Simulation summary

BiReO5 (P212121) / r2SCAN / magnetic moment: 0.00 μ_B/atom
orthorhombic trimagnesium diarsenate (Cmce, no. 64), ion: Cu, by: interstitial, charge: 2, directions: 1 / HSE06 (on a learned potential's structures, which DFT didn't relax again where its forces were small, with any size correction from that potential's own relaxations, and in HSE06's lattice) / migration barrier for interstitial Cu²⁺ along the easiest path, by HSE06: 1.05 eV
SrNiO2 (Pnma) / r2SCAN / formation energy: -2.08 eV per atom
tetragonal Sn4Sc4Ba5K (P4/mmm, no. 123) / r2SCAN+rVV10 / shear modulus G: 12 GPa / Young's modulus: 30 GPa
monoclinic MoV2TiO10 (P2_1, no. 4) / G0W0 with the Bethe-Salpeter equation (from r2SCAN) / lowest G₀W₀-BSE excitation energy at Q = 0: 3.08 eV / calculated binding energy of the exciton associated with the optical gap: 0.57 eV
triclinic Ti3GaTl9O12 (100) surface (P1, no. 1) / r2SCAN / surface energy σ: 0.17 J m⁻²
TlIn5GaO9F3 (P1) / r2SCAN+rVV10 / magnetic moment: 0.00 μ_B/atom
Ag6HgAl6O13 (P-1) / r2SCAN / average volume per atom: 11.4 Å³/atom
trigonal Zr2RbN3 (P-3m1, no. 164) / r2SCAN / ρ: 5.78 g/cc / energy relative to competing phases: -77 meV atom⁻¹ / cohesive energy per atom: 5.91 eV per atom
TiAl (C2/m), elements: metals / PBEsol / formation energy of the most stable exchange antisite pair: 0.19 eV
Y2WO6 (P2/c), Mn on Y's site / r2SCAN, against HSE06's band edges / donor ionization energy: 2.67 eV / deepest-level depth for Mn: 2.17 eV / acceptor level above the VBM: 2.77 eV
Y2FeTiO6 (P21/c) / r2SCAN / formation energy: -3.24 eV per atom